{"formula": "Ni₂GaO₂(BO₃)", "sg": "Pbam", "xc": "r²SCAN+U shifted to the HSE06 gap", "n∞": 1.90, "high-frequency dielectric constant": 3.61, "n at 589 nm": 1.93, "long-wavelength birefringence": 0.059, "optical anisotropy Δn (589 nm)": 0.065, "Abbe coefficient": 45}
{"formula": "Zn₂SnGeP₄", "sg": "I-4", "xc": "GW (G₀W₀@r²SCAN)", "theoretical bandgap [eV]": 1.94}